{"formula": "C6O10N10F2", "sg": "P21/c", "xc": "r2SCAN+rVV10", "bulk modulus [GPa]": 13}